Simulation summary

With r²SCAN+D3(BJ)-ATM, we obtain for Ca2Ta2O7 (Fd-3m) a static dielectric constant ε_0 of 54.9. As measured, Ca2Ta2O7 (monoclinic weberite polytype) has a static permittivity of 22.6 (ceramic, microwave frequency, corrected for porosity). Calculations on trigonal NiSrSeO6 (P312, No. 149) (external pressure of 6 GPa) with SG4 (remark: doubtful) yield a static dielectric constant ε_0 of 10.6. Calculations on rhombohedral SnCdLi2Br6 (R3, No. 146) with PBEsol yield a static dielectric constant ε_0 of 15.3. Calculations on tilasite (MgCaAsO4F) (external pressure of 12 GPa) with PBEsol yield a static dielectric constant ε_0 of 9.7. With PBEsol, we obtain for Ca2GeSe4 (Ama2) (on the lattice of Sr2GeSe4) a static dielectric constant ε_0 of 16.2. With r2SCAN, we obtain for CsIrS2 (P63/mmc) a static dielectric constant ε_0 of 10.6. Calculations on triclinic SiGe7O16 (P1, No. 1) with PBEsol yield a static dielectric constant ε_0 of 7.8. With PBEsol, we obtain for LuSc3O6 (R3) (on the lattice of LaSc3O6) a static dielectric constant ε_0 of 23.4.